- amorphous SiO<sub>2</sub> with 4.1 OH/nm², reaction O-H* + Ru(cymene)(chd) → O-Ru(chd)(cymene·H)* (Ru(cymene)(chd) = (1,3-cyclohexadiene)(p-cymene)ruthenium) at a full inhibitor layer of bis(dimethylamino)dimethylsilane (bound by SiMe2(NMe2)2 + H* → SiC4H12N* + C2H7N; 2.1 per nm²), less one molecule per cell,, 1.45 nm² cell, gas at 10 Pa: transition-state theory on r2SCAN+rVV10 (remark: not checked against measurements; one patch of a glass that a learned potential made; the product can fall back, so it assumes a further step that takes 1 s; the reference layer relaxed to a lower form; the slab has a lower form; with estimated vibrations) log10 of the net rate per site in s⁻¹ at 150 °C, ignoring competing reactions -20.6, log10 of the net rate per site in s⁻¹ at 250 °C, ignoring competing reactions -19.8, log10 of the net rate per site in s⁻¹ at 350 °C, ignoring competing reactions -19.2